According to transition-state theory on r²SCAN+rVV10, the reaction Ru(PhEt)(Et-chd) → Ru(PhEt)* + Et-chd (Ru(PhEt)(Et-chd) = (1-ethyl-1,4-cyclohexadiene)(ethylbenzene)ruthenium) at a full inhibitor layer of bis(dimethylamino)dimethylsilane (bound by SiMe2(NMe2)2 + H* → SiC4H12N* + C2H7N; 2.1 per nm²), less one molecule per cell, on OH-terminated amorphous SiO2 (4.1 OH nm⁻²) (1.45 nm² cell, gas at 10 Pa) (remark: not checked against measurements; from a constrained structure, not a true saddle; one patch of a glass that a learned potential made; other bonds change too; the constraint may raise the top; the products lie above the transition state; the reference layer relaxed to a lower form; the slab has a lower form; with estimated vibrations) has a common logarithm of the net per-site reaction rate in s⁻¹ at 150 °C, competition from other reactions ignored of -28.2, a common logarithm of the net per-site reaction rate in s⁻¹ at 250 °C, competition from other reactions ignored of -23.2 and a common logarithm of the net per-site reaction rate in s⁻¹ at 350 °C, competition from other reactions ignored of -19.8.